DFT results

[r²SCAN+rVV10//rev-vdW-DF2] dissociation of adsorbed Mo(NH)(PF3)3 into adsorbed MoN(PF3)3 and H on Mo/N-terminated β-Mo2N(001) (remark: this method puts whole depositions too far uphill; the program warned about an electronic state): reaction energy for separately adsorbed reactants and products = 0.34 eV
[RPBE//rev-vdW-DF2] elementary step *HCl → *Cl + *H on Mo(321) (remark: not checked against measurements): reaction energy for separately adsorbed reactants and products = -2.79 eV
[optB88-vdW//rev-vdW-DF2] reaction Ti(N(CH3)2)2(Cp)* → Ti(N(CH3)2)2* + (Cp)* on Al-terminated Al3Ti(110) (remark: this method puts whole depositions too far uphill): reaction energy for separately adsorbed reactants and products = 0.51 eV
[RPBE//r²SCAN+rVV10] Si(111) surface covered with adsorbed hydrogen, reaction H* + H* → H2(g) (recombinative desorption) at two neighbouring top atoms (Si-H and Si-H), lateral cell area of 1.15 nm² (remark: not checked against measurements): ΔE_rxn (separated products) = 2.11 eV, ΔE_rxn (adsorbed products, before desorption) = 2.16 eV, desorption energy of the gaseous product = -0.04 eV
[rev-vdW-DF2] elementary step acac* + NH3* -> Hacac* + NH2* on the Rh(111) surface, Hacac: acetylacetone (enol), acac: acetylacetonate (remark: not checked against measurements): reaction energy for separately adsorbed reactants and products = 0.24 eV
[r²SCAN+rVV10//rev-vdW-DF2] SiI3N(C(CH3)(NCH(CH3)2))(CH(CH3)2)* → iPr-amd* + SiI3* on the Co/Si-terminated CoSi(100) surface, iPr-amd: N,N'-diisopropylacetamidinate (remark: not checked against measurements; an adsorbate has partly split; a lower, chelated state may have been missed; the slab's lower magnetic state isn't used): reaction energy for separately adsorbed reactants and products = -1.63 eV
[rev-vdW-DF2] decomposition of adsorbed CH2C(CH)OH to adsorbed CH2COH and adsorbed CH on the Ir(111) surface (remark: not checked against measurements): reaction energy for separately adsorbed reactants and products = -0.49 eV
[RPBE//rev-vdW-DF2] surface reaction HCO_ads → CO_ads + H_ads on single-crystal Ru(10-11) (remark: not checked against measurements): reaction energy for separately adsorbed reactants and products = -0.81 eV
[rev-vdW-DF2 on r²SCAN+rVV10 geometries] a-CaMgSi2O6, reaction Mg-O + H2O → Mg-OH + H-O of one molecule with one Mg-O bond, at one 2.02 Å bond picked for a low transition state and for a low product, with the attacked Mg bonded to 5 O, and the leaving O to 1 Si, 1 Mg and 1 Ca at angles of 88° and 118° to the bond (remark: the same calculation in r2SCAN+rVV10 missed its lab check on reaction energies; a learned potential made the glass; other bonds change too; the search is unsure in glasses with a metal; the attacked bond doesn't fully break; includes a lasting rearrangement of the glass): reaction energy ΔE referenced to the isolated molecule and the bare glass, negative if favorable = -1.13 eV
[r²SCAN+rVV10//rev-vdW-DF2] the reaction SiIOC(CH3)(CHC(CH3)(O))* → SiOC(CH3)(CHC(CH3)(O))* + I* on Si-terminated IrSi(011) (axes b < a < c) (remark: not checked against measurements): reaction energy for separately adsorbed reactants and products = 0.46 eV
[rev-vdW-DF2 on r²SCAN+rVV10 geometries] amorphous silicon oxycarbide with 9% C and no H (modelled as Si42C10O64), reaction Si-C + HF → Si-F + H-C of one molecule with one Si-C bond, at one 1.98 Å bond picked for a low product, with the attacked Si bonded to 3 O and 1 C, and the leaving C to 4 Si at angles of 108°, 108° and 120° to the bond (remark: the same calculation in r2SCAN+rVV10 missed its lab check on reaction energies; the glass is a bond-switching model): reaction energy ΔE referenced to the isolated molecule and the bare glass, negative if favorable = -2.15 eV
[ωB97M-V//r²SCAN+rVV10] a-Si3N4 with an areal density of 4.3 per nm² for NH2 and 4.3 per nm² for NH, reaction HfI4 → HfI3* + I*, slab cell with a surface area of 1.16 nm² (remark: not checked against measurements; its edge-sharing tetrahedra may be unusually reactive; one patch of a glass that a learned potential made; the slab has a lower form): ΔE, separated reactants → adsorbed products = -2.44 eV